Simulation summary

Task: estimate the PBE result for the (11-20) surface of ScVC2 (R-3m) (7.7 Å film).
Answer: vacuum work function 3.83 eV

Q: What does PBEsol give for neutral Fe on the Ni site (Fe_Ni) in rhombohedral FeNi (R3̄m) (32-atom supercell)?
A: The electronic density of states near the Fermi level (within about 0.4 eV) is 1.099 states/eV per atom, the spin polarisation in the vicinity of the Fermi level is -34.04 %, the net spin magnetization integrated over the cell is 51.59 μ_B and the maximum local spin moment is 2.510 μ_B.

Q: What does PBE+D3(BJ) give for a sheet of Hf3SnSe8 (P-3m1) (2 layers)?
A: The vacuum work function is 5.72 eV.

Task: estimate the HSE06@PBE result for orthorhombic ordered AlAs₀.₅P₀.₅ (Pmc2₁).
Answer: calculated smallest direct gap 2.472 eV

Task: estimate the SevenNet-l3i5 (machine-learned potential) result for a sheet of Mo4Se4TeS3.
Answer: mixing enthalpy ΔH_mix with respect to MoSeTe and MoSeS in the same 2D structure -5.413 meV/atom

Task: estimate the LDA result for Fe substituting for Ga (Fe_Ga) (next to 1 As and 3 Sb) in trigonal Ga₂InSbAs₂ (P3m1) (1-in-8 replacement) (remark: doubtful).
Answer: substitutional energy 1.71 eV

Task: estimate the LDA result for the (0001) surface of α-gallium oxide (R3̄c) (6.8 Å thin film).
Answer: EA 4.64 eV
Experimentally, Ga2O3 (C2/m) has an electron affinity of 4 eV (approximate).

Q: What does r2SCAN give for the (001) surface of tetragonal Pd₄Se (P4̄2₁c) (5.6 Å thin film)?
A: The electronic density of states near the Fermi level (within about 0.2 eV) is 0.774 states/eV per atom.

Q: What does MEAM (force field) give for orthorhombic NiCoFe (Imm2) (remark: without LO-TO splitting)?
A: The highest-frequency Γ mode without LO–TO splitting is 286 cm-1.

Task: estimate the PBEsol result for the (010) surface of AuCuSn2 (Imm2) (10.5 Å film).
Answer: vacuum work function 4.56 eV

Q: What does r2SCAN give for a neutral Ag vacancy defect (Vac_Ag) in monoclinic SnCu₂Ag (P2₁/m) (32-atom supercell)?
A: The electronic density of states near the Fermi level (within about 0.4 eV) is 0.255 states/eV per atom.

Q: What does LDA give for a nanosheet of trigonal ScAlO₃ (P3m1) (1-layer-thick film)?
A: The calculated E_gap is 2.18 eV.

Task: estimate the PBE result for W3MoB8 (P3m1) (remark: doubtful: it includes the strain energy of another functional's geometry).
Answer: enthalpy of formation -0.36 eV per atom

Q: What does vdW-DF give for a neutral Sb vacancy defect (Vac_Sb) (site 2 of 3) in tetragonal MnLa₂Sb₄ (P4̄m2) (28-site supercell, all Δμ = 0 relative to the elemental phases) (remark: doubtful: it includes the strain energy of another functional's geometry)?
A: The formation energy is 0.90 eV.

Q: What does PBEsol give for monoclinic Cr₂ZnO₂Se₂ (Cm)?
A: The maximum local spin moment is 2.499 μ_B.

Task: estimate the r2SCAN+D3(BJ) result for monoclinic ZrSSe (C2/m).
Answer: average volume per atom 24.3 Å3/atom

Q: What does PBE+D2 give for the (101̄0) surface of hcp ruthenium (14.1 Å thin film) (remark: doubtful: it includes the strain energy of another functional's geometry)?
A: The surface energy is 3.98 J/m2.

Q: What does r2SCAN give for In substituting for Cd (In_Cd) in monoclinic ordered CdAs₀.₅P₁.₅ (C2) (1-in-8 replacement)?
A: The substitutional energy is 0.59 eV.

Q: What does HSE06@PBE give for the (112̄0) surface of hexagonal Ca₃S₂Se (P6̄m2) (8.0 Å thin film)?
A: The calculated smallest direct gap is 3.201 eV.

Q: What does optB86b-vdW give for the (110) surface of AlSb (F-43m) (17.5 Å film)?
A: The valence band maximum below the vacuum level is 4.96 eV.
In the lab, it shows an ionisation energy of 5.15 eV (single crystal, (110) face, photoelectric threshold).

Task: estimate the r2SCAN result for Sb substituting for Te (next to 1 Cd and 3 Zn) in Cd3ZnSeTe3 (R3m) (1 in 12).
Answer: lattice parameter a 4.461 Å, c 44.38 Å, average distance from the dopant site to its 4 nearest neighbors 2.674 Å and relative change in volume per atom -0.204 %

Q: What does r2SCAN give for Mg substituting for Al (Mg_Al) (site 1 of 7) in rhombohedral Al₇P₂As₅ (R3m) (1-in-21 replacement)?
A: The substitutional energy is 1.01 eV.

Q: What does PBE0@PBE give for a sheet of GeTe?
A: The calculated E_gap is 1.86 eV.

Task: estimate the revPBE result for the (112̄0) surface of trigonal AlInScN₃ (P3m1) (4.7 Å thin film).
Answer: vacuum work function 4.00 eV